Calculated properties

Within GGA-PBEsol, Au2AgCuIn2 (space group P-4m2) is found to have a density of states N(E) averaged over approximately E_F ± 0.4 eV of 0.364 states/eV per atom.

Within MGGAC, Sb substituting for Ge in Sc4GeTe3 (space group Cmmm) (1 in 4) is found to have a density of states N(E) averaged over approximately E_F ± 0.4 eV of 0.511 states/eV per atom.

The (001) surface of pyroxene-type BiGaO3 (19.8 Å film) was studied in HSE, where its calculated minimum direct band gap equals 3.048 eV.

A Sn atom occupying a Nb lattice site in high-temperature tetragonal NbO5P (1 in 4) was studied in DSH (remark: doubtful), where its calculated largest energy gap near the Fermi level equals 3.548 eV.